formula  space group  system  functional  result
Rh₃Pt₇  P3m1, #156  -  PBEsol  formation energy 0.06 eV per atom
TiCrAlC  P-6m2  P3m1 order with 0% unlike pairs  PBEsol  average volume per atom 12.1 Å^3/atom
ordered W₀.₇₅Mo₀.₂₅S₂  Imm2, #44  +1.6% biaxial strain in the (010) plane  GFN1-xTB (tight binding)  effective mass of electrons 0.72 m₀
cubic AlLaO₃  -  +4.5% biaxial strain in the (111) plane, other dimensions held  PBEsol  mh* (harmonic average over directions) 0.998 m₀; strain energy Es 62.83 meV per atom; avg. in-plane stress (+ = tension) 18.74 GPa